Simulation summary

ZnBeMn2Ga4Mo3O16 (P3m1), temperature: 300 by r2SCAN (remark: without scattering by spins) -> lattice thermal conductivity in its best direction at 300 K by the Boltzmann equation in r2SCAN 12.05 W/(m K), mean lattice thermal conductivity with one isotope of each element at 300 K by the Boltzmann equation in r2SCAN 10.83 W/(m K), lattice thermal conductivity along a at 300 K by the Boltzmann equation in r2SCAN 12.05 W/(m K), lattice thermal conductivity along b at 300 K by the Boltzmann equation in r2SCAN 12.05 W/(m K), lattice thermal conductivity along c at 300 K by the Boltzmann equation in r2SCAN 8.03 W/(m K)
MgCd4S5 (I-4, no. 82) by r2SCAN+rVV10 -> lattice thermal conductivity in its best direction at 300 K by the Boltzmann equation in r2SCAN 7.32 W/(m K)
VO(AsO4) (P4/n, no. 85), temperature: 300 by r2SCAN+rVV10 -> lattice thermal conductivity in its best direction at 300 K by the Boltzmann equation in r2SCAN 11.59 W/(m K), mean lattice thermal conductivity with one isotope of each element at 300 K by the Boltzmann equation in r2SCAN 9.13 W/(m K), share of the heat-carrying phonons' scattering that is by four-phonon collisions at 300 K by the Boltzmann equation in r2SCAN 5.2 %, free path beyond which half of the heat is carried at 300 K by the Boltzmann equation in r2SCAN 36.4 nm, lattice thermal conductivity along a at 300 K by the Boltzmann equation in r2SCAN 11.59 W/(m K), lattice thermal conductivity along b at 300 K by the Boltzmann equation in r2SCAN 11.59 W/(m K)
Pt2HfO6 (P-31m) by r2SCAN -> lattice thermal conductivity in its best direction at 300 K by the Boltzmann equation in r2SCAN 35.24 W/(m K), ratio of the lattice thermal conductivity to the linear expansion at 300 K in r2SCAN 8.11 MW/m